r2SCAN meta-GGA predicts that the γ-line for a rigid shift of 1/3[-12-10] on the (10-10) plane of hexagonal GaN in P6_3mc (interplanar spacing at the slip plane 1.86 Å, 3% tensile strain normal to the slip plane, work against the constant normal stress included) (remark: not checked against measurements) has a unstable stacking fault energy (relaxed only along the normal) of 2327 mJ/m², a fraction of the slip at the energy's maximum (relaxed only along the normal) of 0.5 and a greatest restoring stress (relaxed only along the normal) of 24.27 GPa.

r²SCAN on HSE06 geometries gives a substitutional N impurity at the O site neighboring a substitutional N impurity at the O site (N_O–N_O) in ZnO (charge -1, spin 1/2, about Cs symmetry, nucleus: Zn with 1 N at 1.93 Å and 3 O at 2.00 to 2.01 Å, 1.93 Å from the atom with the most spin, mean of 2 alike) (remark: the isotropic part lacks core polarization) an isotropic ⁶⁷Zn hyperfine coupling a of -16.7 MHz and an axial ⁶⁷Zn hyperfine coupling b (A∥ = a + 2b) of -1.48 MHz.